| compound | case | method | remark | stable charge across the gap of β-Ga2O3 [e] |
|---|---|---|---|---|
| interstitial H near the amorphous Al2O3/β-Ga2O3(-201) interface | 4.2 Å into the amorphous Al2O3 from interface 2, bonded to 1 O at charge +1, bonded to 2 Al at charge -1 | HISS | one site in one model; shallow levels aren't counted | 1 |